Computed values

Nb2 Ni2 O9 Sc1 (Cmc2_1) was studied in PBE+U, where its formation energy from the elements equals -2.5 eV atom⁻¹.